{"compound": "a bilayer of PtSSe (S-Pt-Se from the bottom) on PtSe2 in AbC BcA stacking", "system": "sites lettered from the bottom, anions in capitals, strained to a common lattice", "method": "rev-vdW-DF2", "remark": "not checked against measurements", "electrostatic potential step (vacuum above minus below) [mV]": 491.6, "interlayer shear mode of rigid layers [cm-1]": 11.7, "interlayer breathing mode of rigid layers [cm-1]": 28.1}